Calculated properties

| Crystal | Case | Functional | Remark | Solute segregation energy to the lowest-energy site from a substitutional site in bulk Ru (negative if bound) [eV] |
|---|---|---|---|---|
| aluminum impurity at the (11-22)[1-100] symmetric tilt boundary in hexagonal close-packed ruthenium | one impurity atom per 0.95 nm² | PBEsol | the same calculation in r2SCAN missed its lab check | -0.34 |